formula	symmetry	system	method	remark	result
Mg₅STe₄	I-4m2	-	PET-MAD-S 1.6+D3(BJ) (machine-learned potential)	-	formation energy -1.17 eV/atom
Sc3Ag4Ge2	P31m	neutral Ag interstitial, 27-atom cell, from the pure elements	r2SCAN+rVV10	doubtful: it includes the strain energy of another functional's geometry	E_f 2.47 eV
Ni₂Ti₃Zr₂	C2/m	(110) surface plane, 14.3 Å film	vdW-DF3-opt2	doubtful: it includes the strain energy of another functional's geometry	γ_surf 2.32 J/m2
ε-Al₈Fe₅	-	Pt-for-Fe substitution (Pt_Fe) (12-fold site), 1 in 10	HSE	-	density of states within about 0.4 eV of the Fermi energy 0.302 states/eV per atom; degree of spin polarisation around EF -14.32 %; total spin magnetic moment of the cell 19.09 μB; largest on-site spin moment 2.776 μB
CrHf₂N₃	I4/mmm	(001) surface plane, 19.7 Å film	r²SCAN	-	workfunction 2.10 eV
MnRh₃Sc₂	Cmmm	-	optB88-vdW	-	net magnetic moment μ 0.74 μ_B/atom
SrCa3Cu4	P3m1	Pd substituting for Cu (site 2 of 4), 1 in 16	GGA-PBEsol	-	density of states within about 0.4 eV of the Fermi energy 0.611 states/eV per atom
Sc₇Y₃	C2/m	-	GGA-PBEsol	-	density of states within about 0.2 eV of the Fermi energy 1.767 states/eV per atom